First-principles data

formula & symmetry & system & method & remark & CBM effective mass [m₀] \\
\hline
AlIn3P3As & #156 & -2.25% biaxial strain in the (0001) plane & hybrid DFT (HSE06) & - & 0.11 \\
Zn3SeTe2 & #21 & +1.5% biaxial strain in the (001) plane, other dimensions held & GLLB-SC & - & 0.05 \\
ZrCaP2O8 & #12 & - & hybrid DFT (HSE06) & - & 1.62 \\
TaTlF6 & #166 & - & DFT (r2SCAN) & doubtful & 5.22 \\
AgCuZnSiSe4 & I-4 & - & PBEsol+D3(BJ) & doubtful: the gap is so narrow that the bands may be inverted & 0.06 \\
Cd5MgSeTe5 & #156 & - & DFT (LDA) & - & 0.07 \\
Mn2HgGeO6 & #146 & - & DFT (r2SCAN) & - & 0.41 \\
monoclinic CdSiO3 & - & - & DFT (r2SCAN) & - & 0.39 \\
Sc2InGaO6 & R3 & +1.5% uniaxial strain along [11-20] & mBJ & - & 0.55 \\
N2O & Pnma & at 2 GPa & rev-vdW-DF2 & - & 1.80 \\
C7H9NO2Se & #1 & - & r2SCAN+D3(BJ) & doubtful & 2.88 \\
C4H12F4O2Se2Sn2 & #2 & -1.2% uniaxial strain along [100] & r2SCAN+D3(BJ) & - & 1.49 \\